Simulation summary

formula; space group; system; method; remark; result
Ni-Cu-Ag compound Ni2Cu3Ag; Amm2, No. 38; -; MACE-MPA-0 (machine-learned potential); -; heat of formation 0.10 eV/atom
ZnCdCl3Br; P3m1, No. 156; -; HSE06@PBE; -; calculated E_g 4.29 eV
indium sulfide InS; P-6m2, No. 187; sheet, 1 layer; PBE0@PBE; -; VBM depth below vacuum 7.29 eV
Al3InP2AsSb; Pm, No. 6; -; revTPSS; doubtful; conduction-band effective mass 0.31 m_e
ScInNb2S4Se4; Cm; sheet, 1 layer; r2SCAN+rVV10; -; cleavage energy E_cl 0.32 J/m^2
aluminum gallium nitride AlGa2N3; Imm2, No. 44; (100) slab, 7.9 Å film; HSE06@PBE; -; electron affinity (EA) 3.43 eV
TiSiO4; Cmmm, No. 65; -; DFT-LDA; -; B_0 275 GPa
In2CO; R3m; (11-20) surface, 7.4 Å film; SevenNet-l3i5 (machine-learned potential); -; specific surface energy 0.98 J/m^2
Cd3Se2Te; P3m1, No. 156; As_Te, 1 in 4; r2SCAN+D3(BJ); doubtful: the moment doesn't fit the electron count, so bands are partly filled on this k-mesh; "net magnetic moment of the simulation cell (spin only) 0.555 μ_B; maximum atom-resolved spin moment 0.129 μ_B"
Ga3Te2S; -; sheet; DFT (PBEsol); -; heat of formation -0.39 eV/atom
tin germanide SnGe; P-3m1, No. 164; (10-10) slab, 3.8 Å film, hydrogen-capped; DFT (PBE); -; surface energy referenced to the bulk and molecular H2 0.280 J/m^2
C49 TiSi2(100); Cmcm, No. 63; 8.9 Å film; WC; doubtful: it includes the strain energy of another functional's geometry; specific surface energy 2.20 J/m^2